Computed values

Formula & Space group & Case & Theory & Remark & Distance from the Pt atom to its nearest neighbour, O (charge -1) [Å] & Displacement of the Pt atom from the lattice site (charge -1) [Å] & Distance from the Pt atom to its nearest neighbour, O (charge -2) [Å] & Displacement of the Pt atom from the lattice site (charge -2) [Å] & Distance from the Pt atom to its nearest neighbour, O (charge -4) [Å] & Displacement of the Pt atom from the lattice site (charge -4) [Å] \\
\hline
α-TeO2 & P41212 & Pt on Te's site & r2SCAN & this charge state isn't settled & 1.97 & 0.46 & 2.04 & 0.62 & 2.07 & 0.29 \\